First-principles data

At the PBE level, hexagonal AlWCo6 in #187 (remark: doubtful) shows a net magnetic moment of 0.61 μB/atom.
At the PBE level, Fe5Co2PdNi2 in P4/mmm (-1.5% uniaxial strain along [001]) shows a net magnetic moment of 1.88 μB/atom.
At the PBEsol level, O3-type sodium thiochromite (biaxially strained by -3% in the (0001) plane, cell otherwise fixed) shows a net magnetic moment of 0.75 μB/atom.
At the revPBE level, trigonal RuCo2Ag in #156 shows a net magnetic moment of 0.78 μB/atom.